DFT results

Calculations on a single chlorine atom on the (100) face of molybdenum with r²SCAN+rVV10 (remark: this method missed its lab check on barriers; the slab's magnetism may be an artefact) yield a hopping diffusion barrier in the easiest direction of 0.137 eV and a hopping diffusion barrier in the second easiest direction of 0.153 eV.

Calculations on one Zn atom adsorbed on the (0001) face of Ru whose fcc hollows are saturated with H with r²SCAN+rVV10 (remark: this method missed its lab check on barriers) yield a hopping diffusion barrier in the easiest direction of 0.239 eV.

Calculations on a single Ge atom adsorbed on clean MgO(100) with rev-vdW-DF2 (remark: the same calculation in r2SCAN+rVV10 missed its lab check on barriers; assumes that the spin changes freely along the path) yield a hopping diffusion barrier in the easiest direction of 0.598 eV.

Calculations on an isolated Au adatom on W(110) under 3% biaxial compressive strain with r²SCAN+rVV10 (remark: not checked against measurements) yield a hopping diffusion barrier in the easiest direction of 0.263 eV.